Computed values

According to RPBE//r²SCAN+rVV10, the reaction Si-H* + HfI4 → Si-HfI3* + HI (ligand exchange on a hydrogen-ended surface) on H-saturated Si(100)-(2×1) dimer surface, one H per dimer atom (1.18 nm² simulation cell) (remark: not checked against measurements) has a reactant adsorption energy (negative if bound) of 0.37 eV, an overall reaction energy, from separated reactants to separated products of 1.84 eV, an energy change from separated reactants to products still adsorbed on the surface of 2.28 eV and a desorption energy of the volatile product of -0.44 eV.

At the HSE06-D3(BJ)//r²SCAN+rVV10 level, the reaction O-InMe2* + O3 → O-InMe(OOOMe)* (oxidant's insertion; following O-H* + InMe3 → O-InMe2* + CH4; the grafted In is bonded to one O and one OH of the surface) on α-cristobalite SiO2(101) terminated by 4.9 non-geminal single silanol groups per nm² (1.63 nm² simulation cell) (remark: not checked against measurements; the surface has already gained unpaired spins) shows a reactant adsorption energy (negative if bound) of -0.37 eV.